DFT results

Calculations on Pd4Pt6Si5 (No. 5) with r2SCAN+rVV10 yield a DOS near E_F (about ±0.4 eV) of 0.320 states/eV per atom.